1. Ti2Co (I4/mmm, tetragonal), under 8 GPa: DFT (LDA) D(E) averaged from about 0.2 eV below to about 0.2 eV above EF 0.947 states/eV per atom, mean magnitude of the group velocity on the Fermi surface 2.599 10⁵ m/s, maximum atom-resolved spin moment 0.000 μ_B
2. Sn4ZnSe5 (I4, tetragonal): PET-OMAD-S (machine-learned potential) formation energy per atom -0.42 eV/atom
3. D022 TaNi3 (I4/mmm), -3.6% biaxial strain in the (001) plane, other dimensions held: LDA+SOC D(E) averaged from about 0.2 eV below to about 0.2 eV above EF 0.341 states/eV per atom, mean magnitude of the group velocity on the Fermi surface 4.650 10⁵ m/s
4. Mg3TeS2 (Cmc21): DFT-r2SCAN direction-averaged lattice contribution to the thermal conductivity at 300 K 8.789 W m-1 K-1, isotopically pure lattice thermal conductivity κ_pure at 300 K, averaged over x, y and z 9.113 W m-1 K-1